DFT results

| Crystal | Space group | System | Method | Remark | Result |
|---|---|---|---|---|---|
| orthorhombic PtBaO₃ | No. 63 | - | LDA | - | hole eff. mass (directional harmonic avg.) 1.527 mₑ |
| LiVSe2 | R3m | +0.75% biaxial strain in the (0001) plane | M11-L | doubtful: the gap is so narrow that the bands may be inverted | hole eff. mass (directional harmonic avg.) 1.763 mₑ |
| BaPb$_{2}$Te$_{3}$ | P$\bar{3}$m1 | -0.5% biaxial strain in the (0001) plane | LDA | - | hole eff. mass (directional harmonic avg.) 0.290 mₑ; median optical excitation energy 2.724 eV |
| Rb$_{3}$TaTe$_{4}$ | I$\bar{4}$3m | +3.6% biaxial strain in the (001) plane | r²SCAN+rVV10 | - | hole eff. mass (directional harmonic avg.) 0.929 mₑ |